Computed values

Pu2C3-type Y2C3 by DFT (r2SCAN) => average 400–700 nm optical absorption per particle volume for a small spherical nanoparticle in water 36.5 μm² per μm³